1. BiAlO3 (space group I4/mcm, tetragonal): DFT (PBE) V/N 11.0 A^3/atom
2. HgZnSnSe4 (space group I-4, tetragonal): DFT (PBEsol) V/N 26.8 A^3/atom
3. Bi3SbS2Te2Se2 (space group Cm, monoclinic): optB88-vdW V/N 31.1 A^3/atom
4. CdMgZn2O4 (space group Amm2, orthorhombic): DFT (PBEsol) V/N 13.5 A^3/atom
5. tetragonal perovskite SrHfO3: DFT (PBE) V/N 13.9 A^3/atom
6. Ti5NiPd2Si8 (space group Pm): DFT (PBE) V/N 14.7 A^3/atom
7. ordered Si0.5Ge0.5 (space group P1, triclinic): MACE-MPA-0 (machine-learned potential) V/N 19.7 A^3/atom
8. SrCaTi2O6 (space group I-42m, tetragonal): rigid-ion Morse (force field) V/N 11.7 A^3/atom